Q: What does MS0 give for the (100) face of BeTl2SiTe4 (I-42m) (12.5 Å thick film)?
A: The electron affinity χ is 4.9 eV.

Task: estimate the PBEsol result for the point defect Mo_W in V6WGe (Pm-3) (site fraction 1/4).
Answer: density of states within about 0.4 eV of the Fermi energy 0.929 states/eV per atom

Task: estimate the SevenNet-l3i5 (machine-learned potential) result for the (100) surface of YCuAs2 (I4/mmm) (5.8 Å film).
Answer: E_surf 0.9 J/m^2

Q: What does PBEsol give for the point defect V_Ga× (site 3 of 3) in Y2PtGa8 (P4/mmm) (simulation box of 33 atoms)?
A: The density of states within about 0.4 eV of the Fermi energy is 0.342 states/eV per atom.